compound	space group	case	method	remark	result
hydroxylated hexagonal La2O3(0001) at a coverage of 10.0 OH per nm²	-	band of the antisymmetric La-O stretch of OH bonded to three La (mixed with the bend of OH bonded to three La; 2 modes per cell) at the reacting site after the step O-H* + MoO2Cl2 → O-MoO2Cl* + HCl, 1.2 nm² cell	r²SCAN+rVV10	one of several forms of this termination; the product may have lower forms	bond length averaged over the stretching bonds 2.468 Å; longitudinal interatomic force constant (Cartesian IFC) of the bond 2.8 eV/Å²
bare InP(110)	-	C atom (in C2H6In; bonded to 3 H and In; C-In 2.17 Å) of reacted InMe3 (split into C2H6In (on In and P) and CH3 (on P)), coverage 0.68 per nm²	r²SCAN ΔSCF on r²SCAN+rVV10 geometries	not checked against measurements; other products may be lower	C 1s core-level shift relative to C bonded to 3 H and In in gas-phase InMe3 -1.37 eV; C 1s ΔE_i, initial-state part, relative to C bonded to 3 H and In in gaseous TMIn 0.25 eV; ΔE_FS, final-state part of the C 1s CLS referenced to C bound to 3 H and In in gaseous In(CH3)3 -1.62 eV
amorphous In-Ga-Zn oxide (In:Ga:Zn = 1:4:1)	-	Zn atom (bonded to 4 O at 1.90 to 2.00 Å), defect-free, quenched sample 5	LAK on r²SCAN geometries	such values missed their lab check; a learned potential made the glass	C_Q (e²qQ/h) of ⁶⁷Zn -13.5 MHz
*SiI2 → *SiI + *I on the Co/Si-terminated CoSi2(110) facet	-	-	harmonic transition-state theory on optB88-vdW//rev-vdW-DF2	the same calculation in rev-vdW-DF2 missed its lab check on barriers; an adsorbate has partly split	base-10 logarithm of the forward reaction rate constant in s⁻¹ at 200 °C 9.8; base-10 logarithm of the forward reaction rate constant in s⁻¹ at 300 °C 10.3; base-10 logarithm of the forward reaction rate constant in s⁻¹ at 400 °C 10.6
amorphous ternary oxide containing indium and gallium in a mole ratio of 2 to 1	-	11 O atoms (those within 4 Å of the defect) at an O vacancy holding one H (charge +1; as H on metal; the missing O was bonded to 2 In and 2 Ga; nearest metals Ga at 1.8 Å, Ga at 2.6 Å, In at 2.7 Å, Ga at 3.5 Å and Ga at 3.5 Å)	r2SCAN	not checked against measurements; a learned potential made the glass; includes a lasting rearrangement of the glass; without the cell's charged background, about 0.2 eV higher per unit of positive charge	mean initial-state chemical shift in O 1s binding energy with respect to the same sites in the defect-free host -0.07 eV
amorphous ternary oxide containing indium and zinc in a mole ratio of 5 to 1	-	O atom (bonded to 2 In and 2 Zn; 2.90 Å from the defect) at interstitial H (charge -1; as a hydroxyl; nearest metals Zn at 2.2 Å, In at 2.4 Å, In at 2.5 Å, In at 2.7 Å and In at 3.1 Å)	r2SCAN	not checked against measurements; a learned potential made the glass; the structure isn't a minimum in HSE06; it may ionize in a larger cell; metals trap two of the electrons, and in HSE06 such forms are almost never as stable as charge +1; includes a lasting rearrangement of the glass; without the cell's charged background, about 0.2 eV higher per unit of positive charge; with the core hole its sign may differ	initial-state chemical shift of the O 1s binding energy from its mean in the defect-free film 0.17 eV; O 1s binding energy shift in the initial-state approximation, relative to the same atom without the defect 0.34 eV
near-interface interstitial H atom in the HfO2-on-GaN(0001) stack	-	1.1 Å into the amorphous HfO2 from interface 1, the Ga face, (0001), of GaN against HfO2, bonded to 1 O at charge +1, bonded to 1 Ga + 1 Hf at charge -1	HSE06	one site in one model; the H stays a proton, with its electrons on the stack's own atoms	net magnetic moment (spin only) in charge state 0 1 μ_B; d(H–O), shortest bond of the H atom, q = 0 1.000 Å; intrinsic atomic orbital (IAO) partial charge of H in charge state 0 0.26 e; largest atomic Hirshfeld spin population, on Hf, charge state 0 0.38 μ_B
*SiCl2I → *SiCl2 + *I on the Si/Ti-terminated Ti5Si3(0001) facet	-	-	harmonic transition-state theory on rev-vdW-DF2	this method missed its lab check on barriers; the program warned about an electronic state	base-10 logarithm of the forward reaction rate constant in s⁻¹ at 200 °C 6.1; base-10 logarithm of the forward reaction rate constant in s⁻¹ at 300 °C 7.2; base-10 logarithm of the forward reaction rate constant in s⁻¹ at 400 °C 8.0; log10(k_rev/s⁻¹) at 300 °C, per site at unit coverages -5.8
clean Ir(111)	-	N atom (in C8H24N4Ta; bonded to 2 C and Ta, and to Ir of the surface; one of 2 alike) of the adsorbed product of the step Ta(NMe2)5 → Ta(NMe2)4* + NMe2*, coverage 0.98 per nm²	r²SCAN ΔSCF on r²SCAN+rVV10 geometries	not checked against measurements; the product may have lower forms	core-level N 1s binding-energy shift (relative to N bonded to 2 C and Ta in gaseous Ta(NMe2)5, a mean over 5 such atoms, after adding the adsorbate-free surface's work function) 0.90 eV; initial-state part of the N 1s shift (relative to N bonded to 2 C and Ta in gaseous Ta(NMe2)5, a mean over 5 such atoms, after adding the adsorbate-free surface's work function) 3.16 eV; final-state (screening) part of the N 1s shift (relative to N bonded to 2 C and Ta in gaseous Ta(NMe2)5, a mean over 5 such atoms, after adding the adsorbate-free surface's work function) -2.26 eV
amorphous In-Ga-Zn oxide (In:Ga:Zn = 5:1:3)	-	O atom (bonded to 2 In and 2 Zn; 2.40 Å from the defect) at an O vacancy (charge +2; the missing O was bonded to 3 In and 1 Zn; nearest metals Zn at 2.2 Å, In at 2.4 Å, In at 2.5 Å, In at 2.6 Å and In at 3.0 Å)	r2SCAN	such values missed their lab check; a learned potential made the glass	¹⁷O quadrupolar coupling constant C_Q -1.81 MHz; quadrupolar asymmetry 0.32
fluorinated (-111) face of monoclinic-phase HfO2 carrying 18.3 fluorine atoms per square nanometer	-	surface Hf atom (bonded to 4 F and 4 O; 2.3 Å below the adsorbate-free surface's top heavy atom) beside intact adsorbed BF3, coverage 0.76 per nm²	HSE06 ΔSCF on r²SCAN+rVV10 geometries	its lab check passed, but had no case like this; the surface is metastable, as it has a lower form; its calibration, in a metal, may not carry over; a bond of the surface opens; less sure for a transition metal in a compound	Hf 4f7/2 BE (vs. E_vac of the adsorbate-free surface, one-point calibration to experiment) 25.27 eV
(Ca, Si)-codoped w-GaN with Ca on 16.7% and Si on 16.7% of cation sites	-	(0001) film at 0% biaxial strain, one quasi-random Ga32Ca8Si8N48 cell, lowest unconstrained path found for polarization reversal in 48 formula units	HSE06 on r²SCAN+rVV10 geometries	-	computed band gap (at the transition state) 2.62 eV
Si0.5Ge0.5(100)-(2×1) slab with every dimer atom bonded to a single Cl	-	etch step Cl(g) → Cl (on its neighbour Si), with none of the surface's bonds parted (the first reaction of Cl• near the Si-Si back bond of (*GeCl)(*Si)2SiCl), near the site: one Si atom starts bonded to Si at 2.35, Ge at 2.38, Ge at 2.40, Ge at 2.40 Å, 1.22 nm² cell	HSE06-D3(BJ)//r²SCAN+rVV10	not checked against measurements; its electronic state is in doubt; one random arrangement of the alloy; without the halogen atom's spin-orbit coupling	reaction energy from the separated reactants to the product -1.59 eV
ordered AlSb0.75As0.25	P-43m	Li_Al, an ordered alloy	HSE06	not converged with the cell's size; spin-orbit coupling matters here, and is left out	acceptor level (−/0) above E_v 0.08 eV; acceptor level (−/0) below E_c 1.35 eV
amorphous In-Ga-Zn-O (In:Ga:Zn = 2:3:1)	-	O atom (neighbours Ga at 1.83 Å (which has 4 O), Zn at 1.92 Å (4 O), In at 2.09 Å (6 O)), defect-free, quenched sample 7, 1 eV broadening, energy scale calibrated to ZnO's measured peak	LAK with a full core hole on r²SCAN geometries	such values missed their lab check; a learned potential made the glass	oxygen K-edge XAS onset (0.25 Mb cross-section threshold) 532.16 eV; center of mass of the O K-edge XAS spectrum between 528 and 548 eV 538.46 eV; X-ray absorption peak energy E_p (O K edge, 1st of 2 peaks) 534.0 eV; energy of the 2nd of 2 peaks in the O K-edge XANES 536.6 eV
GaN(10-10) with all Ga on-top sites singly occupied by NH2 and all N on-top sites by H	-	band of the symmetric N-H stretch of weakly hydrogen-bonded NH2 bonded to Ga and Hf (one mode per cell) at the reacting site after the step N-H* + HfCl4 → N-HfCl3* + HCl, 1.0 nm² cell	r²SCAN+rVV10	the product may have lower forms	bond length averaged over the stretching bonds 1.021 Å; longitudinal interatomic force constant (Cartesian IFC) of the bond 39.1 eV/Å²; d_HB(H···N) 2.54 Å